{"compound": "otherwise hydrogen-terminated Ge(001) 2x1 surface", "system": "reaction CH2CH(CH3)2* → H* + CH2C(CH3)2(g) (β-hydride elimination; the group's β H atom goes to the Ge atom that bore the alkyl) at the two atoms of one dimer (Ge-CH2CH(CH3)2 and Ge-H), surface supercell of 2.56 nm²", "method": "r2SCAN+rVV10", "E_ZPE(TS) − E_ZPE(initial state) [eV]": -0.19, "ΔZPE of reaction (to separated products) [eV]": -0.19}
{"compound": "amorphous SiO2 (4.1 F nm⁻²)", "system": "etch step (*O)2SiF2 + Cl2(g) → (*O)SiClF2 + *OCl (Cl2 breaking the Si-O back bond), bonded neighbors of one Si in the initial state: F (1.56 Å), F (1.58 Å), O (1.60 Å), O (1.61 Å), lateral cell area 1.45 nm²", "method": "r2SCAN+rVV10", "remark": "one patch of a glass that a learned potential made; one site of one small amorphous model; the surface is metastable, as it has a lower form", "ZPE correction to the activation energy from the adsorbed state [eV]": -0.03, "zero-point contribution to the energy of the transition state above the separated reactants [eV]": -0.01, "zero-point correction to the adsorption energy before reaction [eV]": 0.02, "zero-point energy correction to the reaction energy, from separated reactants to product [eV]": 0.00}